compound; system; functional; remark; result
the reaction CuCl* → Cu* + Cl* on Al-terminated θ-CuAl2(001) precovered with 6.2 C2H5 per nm²; 1.46 nm² cell; rev-vdW-DF2; "this method missed its lab check on clean surfaces' barriers; the surface itself rearranges; the layer has a lower arrangement that the search missed"; barrier height from the adsorbed reactant to the transition state 0.58 eV
pristine (110) surface of rutile SnO2; ordered monolayer of the sulfonic acid C10H5F17O3S (R-SO3H → RSO3* + H*, R = 1H,1H,2H,2H-perfluorodecyl, H* on a surface anion), 3.11 molecules per nm², 2 per cell; rev-vdW-DF2; "this kind of calculation missed its lab check; sensitive to the slab's thickness; such tilts were far too large"; average chain tilt angle with respect to the surface normal 31 degrees
perovskite SrZrO3 with 2 Na for Sr and 1 O vacancy in 8 formula units; lowest arrangement found, stress-free, space group Pm; HSE06 on r²SCAN+rVV10 geometries; not checked against measurements; calculated bandgap 4.38 eV
amorphous In-Ga-Zn oxide (In:Ga:Zn = 3:2:1); "In atom (bonded to 6 O; 3.71 Å from the defect) at an O vacancy holding one H (charge +1; as H on metal; the missing O was bonded to 4 In; nearest metals In at 2.0 Å, In at 2.2 Å, In at 2.2 Å, In at 2.3 Å and Ga at 3.3 Å)"; r²SCAN; "such values missed their lab check, which had only other elements; a learned potential made the glass"; "¹¹⁵In NMR quadrupolar coupling parameter C_Q 260 MHz; asymmetry parameter η of the electric field gradient tensor 0.14"